{"compound": "monoclinic YRuGa4", "space_group": "P21/m", "method": "r²SCAN", "permittivity at 633 nm (ε1)": -0.10, "permittivity at 633 nm (ε2)": 23}
{"compound": "tetragonal Ca2Au4InSi3", "space_group": "P-4m2", "method": "r²SCAN", "states at Fermi level with spin-orbit coupling [per eV per atom]": 0.34}
{"compound": "rhombohedral MgFe3C", "space_group": "R-3m", "method": "r²SCAN", "volume [Å³/atom]": 11.9}
{"compound": "MnIrAl2", "space_group": "I4/mmm", "method": "r²SCAN", "sizes of spin moments (with spin-orbit coupling, Mn) [μB]": 3.34}